Calculations on Sr2HfTiO6 (space group P4/mbm) with PBE (remark: doubtful) yield a hole effective mass mh* harmonically averaged over directions of 1.766 mₑ. Calculations on MnFe5Se6 (space group P-3m1) with MACE-MPA-0 (machine-learned potential) yield a formation energy per atom of -0.12 eV/atom.